Calculated properties

Formula; Symmetry; Case; Method; Remark; Result
AlN(0001), with three F for every four top Al atoms; -; "Si atom (in C3H9Si; bonded to 3 C, and to F of the surface) of reacted SiMe3Cl (split into C3H9Si (on F) and Cl (on Al)), coverage 1.00 per nm²"; HSE06 ΔSCF on r²SCAN+rVV10 geometries; "not checked against measurements; the slab has an unscreened polarization field; other products may be lower"; Si 2p3/2 binding energy shift relative to Si bonded to 3 C and one Cl in gas-phase SiMe3Cl 0.26 eV
amorphous In-Ga-Zn oxide (In:Ga:Zn = 10:1:1); -; O atom (neighbours In at 2.07 Å (which has 6 O), In at 2.08 Å (6 O), In at 2.09 Å (6 O)), defect-free, quenched sample 6, 1 eV broadening, energy scale calibrated to ZnO's measured peak; r²SCAN with a full core hole; "not checked against measurements; a learned potential made the glass"; "O K-edge XAS peak cross-section (1st of 2 peaks) 1.12 Mb; σ_abs at O K-edge peak 2 of 2 0.89 Mb"
initially bare In0.5Ga0.5As(110), after adsorbing 8.2 Cl per nm²; -; reaction 1/2 Cl2(g) → Cl(surface), 1.46 nm² cell; r²SCAN+rVV10; "this method missed its lab check on metals; a rebuilt layer, which a real surface needn't reach; the alloy is an ordered stand-in"; "mean reaction energy between zero coverage and this coverage -1.83 eV; mean differential reaction energy over the coverage step from 5.5 per nm² to this coverage -1.58 eV"
indium gallium oxide (amorphous, 1 In per 2 Ga); -; O atom (bonded to 2 In and 1 Ga at 1.85 to 2.18 Å), no defects, quench #7; r²SCAN with semicore states; "such values missed their lab check; a learned potential made the glass"; oxygen-17 quadrupolar coupling C_Q -2.77 MHz
gaseous Mg(OH)(hfac); -; name: (hexafluoroacetylacetonato)(hydroxo)magnesium; binary-encounter-Bethe (BEB) theory on G0W0 levels//ωB97X-D3(BJ); not checked against measurements; "total ionization cross section at an incident electron energy of 100 eV 21.9 Å²; total ionization cross section at an incident electron energy of 200 eV 19.4 Å²; total ionization cross section at an incident electron energy of 500 eV 12.5 Å²; total ionization cross section at an incident electron energy of 1000 eV 7.86 Å²"
a-InGaZnO (In:Ga:Zn = 5:1:6); -; "O atom (bonded to 2 In and 1 Zn; 3.12 Å from the defect) at an O vacancy holding one H (charge -1; as H on metal; the missing O was bonded to 2 In and 1 Ga; nearest metals Ga at 1.6 Å, In at 1.7 Å, In at 2.4 Å, Zn at 3.3 Å and Zn at 3.7 Å)"; LAK on r²SCAN geometries; "such values missed their lab check; a learned potential made the glass; it may ionize in a larger cell; metals trap two of the electrons, and in HSE06 such forms are almost never as stable as charge +1"; oxygen-17 quadrupolar coupling C_Q 5.56 MHz
one adsorbed Hf atom on an Pt(111) substrate; -; -; RPBE; the same calculation in r2SCAN+rVV10 missed its lab check on barriers; Ed (hopping, easiest direction) 0.177 eV
beta-Si3N4; P63/m; Os on Si's site, charge +2, spin 1, about Cs symmetry, nucleus: Si with 4 N at 1.71 to 1.80 Å, 3.26 Å from the atom with the most spin, mean of 2 alike; r²SCAN on HSE06 geometries; "the ground state is unsure; the isotropic part lacks core polarization"; "²⁹Si Fermi contact term -6.59 MHz; axial spin-dipolar term b of the ²⁹Si A-tensor (A∥ = a_iso + 2b) -1.17 MHz"
α-cristobalite SiO2(101) with a single-silanol density of 4.9 nm⁻²; -; "reaction O-SiH(NMe2)(OH)* + H2O → O-SiH(OH)2* + HNMe2 (co-reactant's ligand exchange; following O-H* + SiH(NMe2)3 → O-SiH(NMe2)2* + HNMe2 and then O-SiH(NMe2)2* + H2O → O-SiH(NMe2)(OH)* + HNMe2; the grafted Si is bonded to one O of the surface), 1.63 nm² supercell"; r²SCAN+rVV10; not checked against measurements; "reactant adsorption energy (negative if bound) -0.90 eV; reaction energy with reactants and products at infinite separation 0.02 eV; final-state energy with the by-product desorbed, referenced to the isolated reactants (best site found) -0.52 eV"
the aqueous cleavage of the Si-Ge bond of Si(GeH3)(OH)2-GeH3 (a cluster model of SiGe) by HF; -; no further explicit waters, etchant at 1 mol/L, an alternative to the lowest path found, dissociative path; DLPNO-CCSD(T)/CBS//B3LYP-D4 plus ωB97M-V/SMD solvation; "this method missed its lab check; ωB97M-V's barriers for Ge and SiGe are far above those from measured etch rates"; Gibbs free energy of activation ΔG‡ at 25 °C for the greatest climb from the reactants or any previously reached minimum 182.5 kJ/mol
cubic Y2O3; -; Ca–N defect pair (Ca_Y–N_O), charge +1, spin 1/2, on the Y site with 6 O at a mean 2.28 Å, about C1 symmetry, nucleus: O with 1 N at 1.39 Å, 1 Ca at 2.32 Å and 2 Y at 2.44 to 2.52 Å, 1.39 Å from the atom with the most spin; HSE; -; "isotropic hyperfine parameter a for ¹⁷O -21.3 MHz; electron–nuclear dipolar coupling constant T for ¹⁷O (A∥ = A_iso + 2T) -36.9 MHz; eQV_zz/h at the ¹⁷O nucleus -11.4 MHz; EFG asymmetry parameter η 0.63; net unpaired spin inside the atomic Voronoi polyhedron 0.206 electrons; spin-up minus spin-down s occupation in the atom's PAW sphere 0.004 electrons"
N2O adsorbed on Mo(110) precovered with 1.1 PhMe per nm²; -; surface cell area 1.75 nm²; RPBE//rev-vdW-DF2; "the same calculation in rev-vdW-DF2 missed its lab check on clean surfaces; an adsorbed state may be short-lived; it may split as it lands"; E_ads (negative if bound) -1.52 eV
quartz-type GeO2; -; Si substitutional on Ge (Si_Ge), charge 0, C2 symmetry, local vibrational mode: the 7th highest of 10, in a phonon gap; r²SCAN; "its lab check passed, but had no case like this; may lie within the host's longitudinal optical band"; "harmonic vibrational frequency 635 cm^-1; harmonic frequency with the defect's ²⁸Si replaced by ³⁰Si 629 cm^-1"
amorphous In-Ga-Zn oxide (In:Ga:Zn = 2:1:3); -; Zn atom (bonded to 4 O at 1.90 to 2.03 Å), defect-free, quenched sample 5; r²SCAN with semicore states; "such values missed their lab check; a learned potential made the glass"; C_Q(⁶⁷Zn) 13.3 MHz
Si4O5N2-covered Si(001); -; "added F atom (bonded to 1 Si at 1.70 Å; 0.9 Å into the Si from the interface) at a regular Si-Si bond with added F (charge -1; 1.0 Å into the Si from the interface) in a stack"; HSE06 ΔSCF; "atoms' shifts narrowly missed their lab check; one small model of the interface; atoms move off their sites; a bond of the stack has broken"; F 1s BE (vs. Si VBM, calibrated to one measured peak) 682.83 eV
Bi3SbTe6; R-3m; interstitial K, an ordered alloy; r²SCAN+rVV10 with HSE06 band edges; "a lower state may be missing; this method missed its lab check"; "upper limit of the stable charge-state range 1 e; lowest stable defect charge state 0.00 e"
an O vacancy near the interface of SiO2 on Ge(001); -; 0.5 Å into the amorphous SiO2 from interface 1, total charge 0, reaction: Si-Ge + H2 → Si-H + H-Ge; RPBE; "one path at one site in one model; an end point may not be fully relaxed; may include a change elsewhere in the stack; the path dips below its start; the reactants have a lower arrangement; not checked against measurements"; ΔE = E_final − E_initial -0.35 eV
wurtzite GaN alloyed with Ca and Si at 16.7% and 16.7% of the cation sites, respectively; -; (0001) layer biaxially strained by 0%, one Ga32Ca8Si8N48 quasirandom cell, no configurational averaging; LDA; not checked against measurements; c-axis longitudinal speed of sound under open-circuit conditions 7.61 km s⁻¹
SiH2(NEt2)2 adsorbed on Ge(100)-(2×1), with one H on each dimer atom; -; non-dissociative adsorption, θ = 0.39 nm⁻²; rev-vdW-DF2//r²SCAN+rVV10; not checked against measurements; adsorption energy E_ads (negative = exothermic) -0.56 eV
O monovacancy near the interface of ZnO(11-20) capped with amorphous Al2O3; -; 2.4 Å from interface 2 on the ZnO side, site with 4 Zn neighbors; r²SCAN; "one site in one model; not converged with the cell's size; the same calculation in HSE06 missed its lab check"; +2/0 CTL relative to the ZnO VBM 0.99 eV
the reactant complex of the gas-phase ligand exchange SiH2(CH2CH3)(N(CH3)2) + Zn(C2H5)2 → SiH(CH2CH3)2(N(CH3)2) + ZnH(C2H5); -; singlet; r²SCAN-D4//ωB97X-D3(BJ); not checked against measurements; relative enthalpy at 298 K (vs. separated reactants) -29.4 kJ/mol
Ga-doped BaZrO3 perovskite with 1 Ga on Zr sites and 1 interstitial hydrogen per 8 f.u.; -; minimum-energy configuration among those sampled, fully optimized, Pm symmetry, a ≤ b ≤ c in pseudocubic notation, monodomain, clamped-cell response at 0 K; r²SCAN+rVV10 with PBEsol's Born charges and ε∞; "this method missed its lab check; its symmetry isn't settled"; "min. principal dielectric constant (static) 40.1; intermediate principal value of the static permittivity tensor 42.5; highest principal value of the static permittivity tensor 44.4"
cubic BAs; -; Si–H defect pair (Si_As–H_i), charge 0, Cs symmetry, local vibrational mode: the 2nd highest of 9; r²SCAN; -; "change in harmonic wavenumber upon deuteration at the defect's H site -192.3 cm^-1; harmonic frequency ratio r = ω(H)/ω(D) for deuterium substitution of the defect's hydrogen 1.225; Δω_harm (²⁸Si→³⁰Si at defect Si) -1.9 cm^-1; harmonic frequency shift Δω for ¹⁰B relative to ¹¹B at a boron site 1.22 Å away from the defect's hydrogen 12.3 cm^-1"
(001) surface of monoclinic WO3, bare at first, after ligand exchange of 1.8 O per nm² at a ratio of 2 Br per O; -; reaction O(surface) + 2 HBr(g) → 2 Br(surface) + H2O(g), 1.08 nm² surface cell; rev-vdW-DF2//r²SCAN+rVV10; not checked against measurements; "mean reaction energy between zero coverage and this coverage -0.62 eV; mean differential reaction energy over the coverage step from 0.9 per nm² to this coverage -0.84 eV"
InGaZnO4; P2/m; W on In's site next to a vacancy of Zn, with its cations ordered, on the In site with 6 O neighbours at a mean 2.19 Å, net spin 1 μB at charge +2 and 0 μB at charge +1; HISS; such barriers missed their lab check, and real ones can be far lower; "classical electron capture barrier at charge +2 from the configuration coordinate diagram 0.51 eV; Marcus activation energy for electron capture by the defect in charge state +2 0.39 eV; hole capture barrier Eb (classical, CCD, initial charge state q = +1) 0.05 eV; activation barrier for capture of a hole at charge +1, Marcus model 0.05 eV"
reaction Cu(dmap)2* → Cu(CH3N(CH3)CH2CH(CH2)O)(dmap)* + H* on Al-terminated θ-CuAl2(001) precovered with 1.6 dmap per nm²; -; 1.83 nm² cell, dmap: 1-dimethylamino-2-propoxide; optB88-vdW//rev-vdW-DF2; "the same calculation in rev-vdW-DF2 missed its lab check on clean surfaces' barriers; the surface itself rearranges; the layer rearranges into a higher form than its reference, and a lower one may exist"; transition-state level on the energy profile, with the gas-phase reactant as zero -1.88 eV
amorphous In-Ga-Zn oxide (In:Ga:Zn = 1:1:2); -; "O atom (bonded to 2 Ga and 1 Zn; 2.51 Å from the defect) at an O vacancy with one H 2.4 Å away (charge -1; as H on metal; the missing O was bonded to 1 In, 1 Ga and 2 Zn; the metals nearest to the vacant site are Zn at 1.5 Å, Zn at 1.6 Å, In at 2.0 Å, Ga at 3.0 Å and Ga at 3.6 Å)"; HSE06 on r²SCAN geometries; "such values missed their lab check; a learned potential made the glass; it may ionize in a larger cell; metals trap two of the electrons, and in HSE06 such forms are almost never as stable as charge +1; includes a lasting rearrangement of the glass"; oxygen-17 quadrupolar coupling C_Q 5.69 MHz
a shorted capacitor of polar (Pca21) ZrO2 (111) between Ru(0001) electrodes; -; 6 cation planes thick, hcp Ru strained to fit the film, abrupt single-domain model, polarization counted from cubic fluorite, with 1/2 N added for each outermost cation at its top interface, polarized toward the top interface; HSE06 band edges on the r²SCAN+rVV10 line-up; this method missed its lab check; "n-type SBH (polarization away from the interface) 2.10 eV; conduction-band offset from the electrode Fermi level (P toward the interface) 2.45 eV; p-type Schottky barrier with polarisation pointing away from the interface 3.43 eV; Φp (P pointing toward the interface) 3.08 eV"
a single Au adatom on monolayer WSe2 under 1.5% of biaxial tension; -; -; transition-state theory on HSE06//r²SCAN+rVV10; "the same calculation in r2SCAN+rVV10 missed its lab check on barriers; the prefactor is assumed, and may be tenfold off; only a scale, as the barrier is under 3 kT"; "site-to-site jump frequency per path along the easiest direction at 25 °C 4.9e+12 s⁻¹; site-to-site jump frequency per path along the easiest direction at 100 °C 6.5e+12 s⁻¹; site-to-site jump frequency per path along the easiest direction at 250 °C 9.5e+12 s⁻¹; site-to-site jump frequency per path along the easiest direction at 400 °C 1.3e+13 s⁻¹"
β-Ga2O3; C2/m; Li on Ga's site next to a vacancy of O, charge -1, spin 1/2, on the O site with 3 Ga at a mean 1.91 Å and the Ga site with 6 O at a mean 2.00 Å, about C1 symmetry, nucleus: O with 3 Ga at 1.84 to 1.95 Å, 3.53 Å from the atom with the most spin; HSE; this charge is never the stable one; Np↑ − Np↓ in the atom's PAW sphere 0.010 electrons
magnesium zinc selenide (MgZn7Se8); F-43m; K in an interstitial position (K_i), ordered alloy, under the most favorable growth conditions for the defect, Δμ_K = -1.4 eV relative to the elemental phase; r²SCAN with HSE06 band edges; "a lower state may be missing; not checked against measurements"; "formation energy in the +1 charge state with the Fermi level at the valence band maximum 1.23 eV; defect formation energy with EF halfway between the VBM and CBM 2.47 eV"
silicon dangling bond back-bonded to three N atoms with an S atom added, near the interface of SiO2 on Si3N4; -; 6.8 Å into the a-Si3N4 from interface 1; TASK; "one site in one model; one charge is only metastable; the glass itself may hold the carrier; a lower structure may be missing; the passivant also bonds to other atoms; the passivant doesn't stay bonded at the defect; the defect moves or rebonds away from this site; its rebonding leaves an atom further out short of a bond; the same calculation in HSE06 missed its lab check"; (+3/+1) charge transition level above the VBM of amorphous Si3N4 -0.38 eV